First-principles data

Compound  Symmetry  Theory  Theoretical bandgap energy [eV]
Fr2NaBiBr6  Fm-3m, #225  HSE06  3.86